Simulation summary

formula & case & functional & remark & hydrogen binding energy relative to the interstitial 4.9 Å inside GaN, with the Fermi level at the valence band maximum of GaN (positive if bound) [eV] & E_bind(H) w.r.t. H_i 4.9 Å into GaN, positive if bound, EF = E_midgap of GaN [eV] & E_bind(H) w.r.t. H_i 4.9 Å into GaN, positive if bound, EF at CBM(GaN) [eV] \\
\hline
C on N's site with added H near the interface of Si3N4 on the polar faces of GaN & distance from interface 1 1.4 Å, within GaN, (0001) Ga-face in contact with Si3N4 & HSE06 & one site in one model; its depth differs with its charge; not checked against measurements & 0.32 & 1.68 & 1.68 \\